Rb2Cr3S4 (Cm), transition: Néel by r2SCAN linear response, mean field => Néel temperature in the mean-field approximation (linear response) 849 K
VO (C2/m), transition: Néel by r2SCAN linear response, mean field => Néel temperature in the mean-field approximation (linear response) 1378 K
RbFeZnAs2 (P42/mmc) by r2SCAN linear response, mean field => Néel temperature in the mean-field approximation (linear response) 1273 K
Cs3Co2Fe3O10 (I-42d) by r2SCAN linear response, mean field => Néel temperature in the mean-field approximation (linear response) 2256 K
RuRbBr6 (R-3m, rhombohedral), transition: Néel by r2SCAN linear response, mean field => Néel temperature in the mean-field approximation (linear response) 101 K
RhK2F4 (I4/mmm, tetragonal) by r2SCAN linear response, mean field => Néel temperature in the mean-field approximation (linear response) 139 K
IrO2F2 (Cc, monoclinic), transition: Néel by r2SCAN linear response => Néel temperature in the mean-field approximation (linear response) 518 K, paramagnetic Curie temperature θ_p from linear-response theory -525 K, spin-wave bandwidth (linear response) 135 meV, linear-response magnon speed 54.1 km s⁻¹
FeLaSrO4 (P4/mmm, tetragonal) by r2SCAN linear response, mean field => Néel temperature in the mean-field approximation (linear response) 1150 K
Ni2AcLaO5 (P4/mmm, tetragonal) by r2SCAN linear response, mean field => Néel temperature in the mean-field approximation (linear response) 627 K
FeCu2S2Cl (I-4m2, tetragonal), transition: Néel by r2SCAN linear response => Néel temperature in the mean-field approximation (linear response) 1004 K, paramagnetic Curie temperature θ_p from linear-response theory -976 K, spin-wave bandwidth (linear response) 123 meV, linear-response magnon speed 50.7 km s⁻¹
layered perovskite NiRb2F4 by r2SCAN linear response, mean field => Néel temperature in the mean-field approximation (linear response) 258 K
Mn3Mg2Li2As4 (I-42m, tetragonal), transition: Néel by r2SCAN linear response, mean field => Néel temperature in the mean-field approximation (linear response) 903 K
Fe4Bi3LaO12 (Pm, monoclinic), transition: Néel by r2SCAN linear response => Néel temperature in the mean-field approximation (linear response) 836 K, paramagnetic Curie temperature θ_p from linear-response theory -794 K, spin-wave bandwidth (linear response) 96 meV, linear-response magnon speed 33.3 km s⁻¹
LiPdGaF6 (P-31c), transition: Néel by r2SCAN linear response, mean field => Néel temperature in the mean-field approximation (linear response) 32 K
Ru2BaO6 (P-31m, trigonal) by r2SCAN linear response, mean field => Néel temperature in the mean-field approximation (linear response) 922 K
MnAgNaTe2 (Fdd2, orthorhombic), transition: Néel by r2SCAN linear response => Néel temperature in the mean-field approximation (linear response) 256 K, paramagnetic Curie temperature θ_p from linear-response theory -248 K, spin-wave bandwidth (linear response) 28 meV, linear-response magnon speed 12.9 km s⁻¹
LiNbO3-type LiOsO3 (R3c) by r2SCAN linear response, mean field => Néel temperature in the mean-field approximation (linear response) 883 K
Ni4CrCl10 (Pnnm), transition: Néel by r2SCAN+U linear response => Néel temperature in the mean-field approximation (linear response) 205 K, paramagnetic Curie temperature θ_p from linear-response theory -174 K, spin-wave bandwidth (linear response) 65 meV, linear-response magnon speed 15.1 km s⁻¹
RuKF6 (R-3m, rhombohedral) by r2SCAN linear response, mean field => Néel temperature in the mean-field approximation (linear response) 10 K
Fe2CaS4 (I422, tetragonal) by r2SCAN linear response, mean field => Néel temperature in the mean-field approximation (linear response) 1834 K
TiCrCs2Cl6 (C2/m, monoclinic), transition: Néel by r2SCAN linear response, mean field => Néel temperature in the mean-field approximation (linear response) 408 K
GaMnKAs2 (I-4m2, tetragonal) by r2SCAN linear response, mean field => Néel temperature in the mean-field approximation (linear response) 742 K
perovskite CoKF3 (Pm-3m, cubic), transition: Néel by r2SCAN linear response => Néel temperature in the mean-field approximation (linear response) 293 K, spin-wave bandwidth (linear response) 53 meV
Tc2SrBaO6 (Fm-3m, cubic), transition: Néel by r2SCAN linear response => Néel temperature in the mean-field approximation (linear response) 1218 K, paramagnetic Curie temperature θ_p from linear-response theory -1068 K, spin-wave bandwidth (linear response) 259 meV, linear-response magnon speed 90.5 km s⁻¹
CoNa2S2 (Ibam, orthorhombic), transition: Néel by r2SCAN linear response, mean field => Néel temperature in the mean-field approximation (linear response) 480 K
FeBiO3 (P4mm, tetragonal) by r2SCAN linear response, mean field => Néel temperature in the mean-field approximation (linear response) 674 K